Task: estimate the r²SCAN result for cubic Gd3Sc5O12 in #230 (remark: the magnetic order is undecided).
Answer: total magnetic moment per atom 0.00 μB/atom

Task: estimate the r²SCAN+rVV10 result for rhombohedral NiB4 in #166.
Answer: shear elastic modulus 173 GPa and E 425 GPa

Task: estimate the r²SCAN result for the (310) surface plane of tetragonal Pr2HoSi2 in #127.
Answer: surface energy σ 1.19 J m⁻²

Q: What does r²SCAN give for orthorhombic Ba4Dy2Cu6NiO15 in #65?
A: The cell volume per atom is 13.3 Å³ per atom.

Q: What does r²SCAN give for the (101) surface plane of tetragonal ReBe16Sn15As32 in #81?
A: The surface energy σ is 0.85 J m⁻².

Q: What does r²SCAN+U give for orthorhombic CuNiPdO4 in #74?
A: The cell volume per atom is 10.7 Å³ per atom.

Task: estimate the r²SCAN+rVV10 result for orthorhombic CrOCl (chromium(III) oxychloride) in #59.
Answer: E_exf 15.3 meV/Å² and exfoliation energy excluding the vdW contribution 2.3 meV/Å²

Q: What does PBE0 give for rhombohedral Ca7Zr8Ge(BO3)16 in #146?
A: The crystal density is 3.69 g cm⁻³ and the formation energy with respect to competing phases is 32 meV atom⁻¹.

Q: What does r²SCAN+rVV10 give for monoclinic MoGa31Sb24As8 in #8?
A: The crystal density is 5.57 g cm⁻³, the formation energy with respect to competing phases is 55 meV atom⁻¹, the atomization energy per atom is 3.20 eV/atom and the D(EF) is 0.00 per eV per atom.

Task: estimate the BEEF-vdW, on RPBE's structures result for the (0001) surface plane of hexagonal Li2NiSi in #194 (slab: large).
Answer: BEEF-vdW hydrogen adsorption energy E_ads -0.02 eV, E_ads of CO (BEEF-vdW) -0.96 eV and BEEF-vdW adsorption energy difference E_ads(H) − E_ads(CO) 0.94 eV

Task: estimate the r²SCAN+rVV10 result for monoclinic ZrBr2Cl2 in #13.
Answer: heat of formation -1.87 eV/atom

Task: estimate the r²SCAN result for tetragonal VAgAl in #129.
Answer: shear elastic modulus 67 GPa and E 171 GPa

Q: What does HSE06 give for monoclinic K2Sn2S3 in #14?
A: The calculated Eg^dir is 2.62 eV.

Q: What does r²SCAN give for monoclinic Ba5YO6 in #12?
A: The crystal density is 6.16 g cm⁻³, the formation energy with respect to competing phases is 33 meV atom⁻¹, the atomization energy per atom is 5.47 eV/atom and the D(EF) is 0.16 per eV per atom.

Task: estimate the r²SCAN+rVV10 result for the (110) surface plane of orthorhombic Mg2HgSe3 in #36.
Answer: ionization potential 6.36 eV

Task: estimate the r²SCAN result for rhombohedral Er3Mn2Co7 in #166 (remark: 4f moments left out).
Answer: total magnetic moment per atom 1.29 μB/atom